Fe2PCl (P4mm, tetragonal), -1% uniaxial strain parallel to [110] by r2SCAN+rVV10 -> calculated band gap 0.00 eV
BiSbTe4 (P-6m2) by r2SCAN+D4 -> calculated band gap 0.00 eV
ordered ZnS0.8Te0.2 (I-4m2, tetragonal), biaxial ε_∥ = -3%, (001) plane by LDA -> calculated band gap 0.77 eV
MoTiTe4 (P-3m1, trigonal), in the unit cell of HfTiTe4 by rev-vdW-DF2 -> calculated band gap 0.00 eV
PbTi2SnO6 (P4/mmm, tetragonal) by PBEsol -> calculated band gap 1.18 eV
Sc2InAlN4 (P2/m, monoclinic) by revTPSS -> calculated band gap 1.41 eV
HfPtS2Te2, two-dimensional crystal by optB86b-vdW -> calculated band gap 0.00 eV
SnGeBi4Se8, two-dimensional crystal, under an in-plane biaxial strain of +2.4% by HSE06 -> calculated band gap 0.00 eV
InAl2 (I4/mmm), at 12 GPa by LDA -> calculated band gap 0.00 eV
Bi2O2Se (I4/mmm, tetragonal) by GW (G0W0@PBE) -> calculated band gap 1.11 eV
LaYAl2O6 (R32, rhombohedral), biaxial ε_∥ = -1.5%, (0001) plane by LAK -> calculated band gap 5.09 eV
3C-AlN by GW (G0W0@PBEsol) -> calculated band gap 4.78 eV [experiment: band gap = 5.34 eV (zincblende)]